Task: estimate the MS2 result for cubic Cs2SiF6 (cesium hexafluorosilicate) (Fm-3m, #225).
Answer: formation energy -3.07 eV per atom
In the lab, it shows a formation enthalpy of -2801 kJ/mol (298 K).

Q: What does AM05 give for orthorhombic TiHf2TaO8 (Pmmm, #47) (remark: doubtful: it includes the strain energy of another functional's geometry)?
A: The formation energy is -3.08 eV per atom.

Q: What does PBE give for trigonal InAl2 (P-3m1, #164)?
A: The formation energy is 0.16 eV per atom.

Task: estimate the PBE+D3(BJ) result for trigonal Ga4SeS3 (P3m1, #156).
Answer: formation energy -0.68 eV per atom

Task: estimate the LAK result for orthorhombic LiAlHf2O6 (Pmm2, #25) (remark: doubtful: it includes the strain energy of another functional's geometry).
Answer: formation energy -3.21 eV per atom

Q: What does PBE give for monoclinic PtNi2 (C2/m, #12)?
A: The formation energy is -0.05 eV per atom.

Q: What does PBE give for orthorhombic CdZn3S2Te2 (Amm2, #38) (Ima2-type ordering) (remark: doubtful: it includes the strain energy of another functional's geometry)?
A: The formation energy is -0.55 eV per atom.

Task: estimate the PBE result for Sc2TaAsN4 (P-6m2).
Answer: formation energy -0.97 eV per atom

Q: What does RPBE give for trigonal InGa3N4 (P3m1, #156) (remark: doubtful: it includes the strain energy of another functional's geometry)?
A: The formation energy is -0.10 eV per atom.

Task: estimate the PET-OMAD-S (machine-learned potential) result for hexagonal Au2Si (P63/mmc, #194) (remark: doubtful: it relaxed to a cell whose proportions differ from the given one's by over 8%).
Answer: formation energy 0.14 eV per atom

Task: estimate the PBE+D3(BJ) result for cubic perovskite cesium strontium fluoride (remark: doubtful: it includes the strain energy of another functional's geometry).
Answer: formation energy -3.53 eV per atom

Task: estimate the PBE result for tetragonal MnCdGa4 (I4/mcm, #140).
Answer: formation energy 0.06 eV per atom

Q: What does PET-MAD-S 1.6 (machine-learned potential) give for tetragonal Ga2AlAs2Sb (I-4m2, #119)?
A: The formation energy is -0.41 eV per atom.

Q: What does PBEsol give for rhombohedral H2TaNbO6 (R3, #146)?
A: The formation energy is -2.07 eV per atom.

Task: estimate the PET-MAD-S 1.6 (machine-learned potential) result for ScBN2 (Pmm2) (remark: doubtful: it includes the strain energy of another functional's geometry).
Answer: formation energy -0.89 eV per atom

Q: What does PBEsol give for monoclinic SrCaAu4As4 (C2/m, #12)?
A: The formation energy is -0.49 eV per atom.

Q: What does PET-MAD-S 1.6 (machine-learned potential) give for Ti2TaNbSi8 (Cm)?
A: The formation energy is -0.48 eV per atom.

Q: What does TPSS give for trigonal Zn8S5Se3 (P3m1, #156) (remark: doubtful: it includes the strain energy of another functional's geometry)?
A: The formation energy is -0.72 eV per atom.

Q: What does rVV10 give for TiSnSe4 (P2/m)?
A: The formation energy is -0.64 eV per atom.

Q: What does PBE+D3(BJ) give for LiW3S6 (P-3m1)?
A: The formation energy is -0.73 eV per atom.

Q: What does PBEsol give for orthorhombic CoAgSi2 (Pmc21, #26)?
A: The formation energy is -0.18 eV per atom.

Task: estimate the LDA result for Sn2Ge5Se7 (C2/m).
Answer: formation energy -0.29 eV per atom

Task: estimate the PBE result for orthorhombic TiSi (titanium monosilicide) (Cmmm, #65).
Answer: formation energy -0.53 eV per atom
Measurements on TiSi (orthorhombic, Pnma) find a formation enthalpy of -39.2 kcal/mol.

Task: estimate the r2SCAN result for rhombohedral CoFe (R-3m, #166) (remark: doubtful: it includes the strain energy of another functional's geometry).
Answer: formation energy 0.02 eV per atom

Q: What does PBEsol give for trigonal WSiC2 (P3m1, #156)?
A: The formation energy is 0.24 eV per atom.

Task: estimate the PBE+U result for monoclinic CaVPbO5 (C2/m, #12).
Answer: formation energy -2.38 eV per atom

Task: estimate the LDA result for trigonal Sn2TiMo2S10 (P-3m1, #164) (remark: doubtful: it includes the strain energy of another functional's geometry).
Answer: formation energy -0.79 eV per atom

Q: What does PBE+D3(BJ) give for orthorhombic BiIr2NbS8 (Pmn21, #31)?
A: The formation energy is -0.58 eV per atom.

Q: What does PBE give for trigonal MgZnO2 (P3m1, #156)?
A: The formation energy is -2.03 eV per atom.

Task: estimate the r2SCAN result for Fe4Co3Ni (Cmmm) (remark: doubtful: it includes the strain energy of another functional's geometry).
Answer: formation energy -0.14 eV per atom

Q: What does PBEsol give for tetragonal La2BiNiO6 (P4/mmm, #123)?
A: The formation energy is -2.00 eV per atom.

Q: What does r2SCAN+rVV10 give for trigonal SnSi2CGe2 (P3m1, #156) (remark: doubtful: it includes the strain energy of another functional's geometry)?
A: The formation energy is 0.36 eV per atom.